DFT results

formula & symmetry & case & theory & remark & result & expt. \\
\hline
Pd (palladium) & Fm-3m, No. 225 & - & PW91 & - & bulk modulus 168 GPa & bulk modulus = 190 GPa (298 K) \\
WS3 & Imma & neutral W vacancy, 32-atom cell & DFT (PBEsol) & - & density of states within about 0.4 eV of the Fermi level 0.528 states/eV per atom & - \\
WN (tungsten mononitride) & - & (11-20)-oriented slab, film thickness ~7 Å & vdW-DF-cx & - & work function 4.36 eV & - \\
chalcopyrite magnesium silicon nitride & - & (110) surface, d_slab = 4.9 Å & PET-MAD-S 1.6 (machine-learned potential) & - & surface energy 2.21 J/m² & - \\
YCo2Ge2 & I4/mmm, No. 139 & neutral Co vacancy, 25-atom host supercell, chemical potentials taken from the elemental phases & DFT (PBEsol) & - & formation energy 0.76 eV & - \\
CuCrSe2 & R3m & (11-20) surface, 7.4 Å film & vdW-DF2 & doubtful: it includes the strain energy of another functional's geometry & surface energy 0.45 J/m² & - \\
Cu2Sb (dicopper antimonide) & P4/nmm, No. 129 & Cu-site Co (12-fold site), 1-in-16 doping, with -1.5% equibiaxial strain parallel to (001) & r2SCAN+rVV10 & - & density of states within about 0.4 eV of the Fermi level 0.329 states/eV per atom; spin polarisation near the Fermi level -9.99 % & - \\
InGa3P2As2 & Cm & (010) surface, 6.0 Å film & revPBE+D3(BJ) & - & theoretical smallest direct gap 0.715 eV & - \\
HfSSe & P2/m, No. 10 & atomically thin sheet, 1 layer thick & PBE+D3(BJ) & - & cleavage energy 0.41 J/m² & - \\
PtPdSi2 & Pmn21 & - & DFT (PBE) & - & density of states within about 0.4 eV of the Fermi level 0.265 states/eV per atom & - \\
Li2H2SeO5 & P21 & - & HSE06@PBE & - & theoretical widest gap near the Fermi level 6.240 eV; theoretical gap between filled and empty levels 6.240 eV & - \\
Ru2Ni3Si10 & Immm, No. 71 & - & PET-OMat-S (machine-learned potential) & - & bulk modulus 155 GPa & - \\
Cs2SnI6 & Fm-3m & (111) surface, 20.0 Å film & HSE03 & - & electron affinity 5.36 eV & - \\
AuTlSe2 & I-4m2, No. 119 & (100) surface, d_slab = 5.5 Å & DFT (r2SCAN) & doubtful: the cells may differ in a second way, such as a distortion that only some of them made, so their differences needn't come from the stated change & work function 5.04 eV & - \\
Cd3SeS2 & Imm2, No. 44 & - & optB86b-vdW & - & theoretical band gap 0.74 eV & - \\
nickeline (nickel monoarsenide) & P63/mmc, No. 194 & (11-20) surface, d_slab = 7.3 Å & DFT (PBE) & - & surface energy 0.89 J/m² & - \\
Sn2S3Se & Cm & - & PBE+D3(BJ) & - & volume 23.3 Å³ per atom & - \\
MgZnSe2 & R3m & (11-20) surface, 6.1 Å film & DFT (PBEsol) & - & electron affinity 3.55 eV & - \\
PbZr3O4F6 & Fm-3m & neutral O interstitial, 28-atom cell, from the pure elements & DFT (PBE) & doubtful: it includes the strain energy of another functional's geometry & formation energy 2.88 eV & - \\
rutile-type silicon(IV) oxide & - & (110) surface, d_slab = 5.9 Å & DFT (PBEsol) & - & surface energy 1.06 J/m² & SiO2 (amorphous): mean surface energy = 0.26 J/m² (296 K, total surface energy, anhydrous, heat of solution) \\
YBr (yttrium monobromide) & P-3m1, No. 164 & - & r2SCAN+D3(BJ) & - & density of states within about 0.4 eV of the Fermi level 0.982 states/eV per atom & - \\
Mn3AlC & Pm-3m & - & DFT (r2SCAN) & - & density of states within about 0.4 eV of the Fermi level 0.727 states/eV per atom; spin polarisation near the Fermi level -37.04 %; largest spin moment on one atom 2.259 μB & ordered moment = 1.25 μB (perovskite type, for Mn) \\
Te2GeO6 & P21/c, No. 14 & O-site Cl (site 2 of 3), sublattice concentration 1/24 & PBE+D3(BJ) & doubtful: it includes the strain energy of another functional's geometry & substitution energy 1.65 eV & - \\
BN (boron nitride) & Fmm2, No. 42 & atomically thin sheet, 5-layer slab & DFT (LDA) & - & electron affinity 2.48 eV & BN (cubic, F-43m): electron affinity = -0.3 eV \\
SnGeSb4Se8 & - & sheet & rSCAN & doubtful & electron affinity 5.46 eV & - \\
Ga3Al3N3As2P & P31m & Si substituting for Ga (3-fold site), 1 in 9 & DFT (r2SCAN) & - & density of states within about 0.4 eV of the Fermi level 0.105 states/eV per atom & - \\
alpha-copper indium selenide & - & (110) surface, d_slab = 8.2 Å & DFT (PBEsol) & - & mean distance to the nearest neighbour 2.403 Å; distance between the film's outermost nuclei 6.649 Å; shortest distance between two atoms 2.307 Å & - \\
NbWS4 & P-6m2, No. 187 & neutral Li interstitial, 24-atom host supercell, chemical potentials taken from the elemental phases & PBE+D3(BJ) & - & formation energy -2.12 eV & - \\
wurtzite zinc monoselenide & P63mc, No. 186 & - & DFT (PBEsol) & - & formation energy -0.66 eV per atom & ZnSe (cubic, F-43m): formation enthalpy = -168 kJ/mol \\
MgCdSe2 & R-3m, No. 166 & (11-20) surface, d_slab = 7.9 Å & DFT (PBEsol) & - & surface energy 0.61 J/m² & - \\
YIn3N4 & Pm-3m, No. 221 & N-site C (next to 4 In and 2 Y), sublattice concentration 1/16 & DFT (LDA) & doubtful & density of states within about 0.4 eV of the Fermi level 0.167 states/eV per atom & - \\
ScGaAlInO6 & R3, No. 146 & - & DFT (LDA) & - & theoretical widest gap near the Fermi level 3.310 eV; theoretical gap between filled and empty levels 3.310 eV & - \\